Calculated properties

When AgMg2Ga (R3m) is calculated with r2SCAN meta-GGA, the cell volume per atom is 18.8 Å3/atom. We ran r2SCAN+SOC on V2Si (I4/mcm) and found that its mean density of states in a window of roughly ±0.2 eV centred on EF is 1.016 states/eV per atom.